Calculated properties

Task: estimate the r2SCAN result for a (110)-oriented surface of Ca4AgCuN2 [Amm2] (d_slab = 5.7 Å).
Answer: surface energy σ 0.99 J m⁻²

Q: What does r2SCAN give for NpSbTe [P4/nmm] (remark: doubtful: the run may have ended in a false, metastable or unconverged electronic or spin state)?
A: The DOS within ~0.4 eV of E_F is 0.571 states/eV per atom, the spin polarisation in the vicinity of the Fermi level is 65.92 % and the largest on-site spin moment is 3.824 μ_B.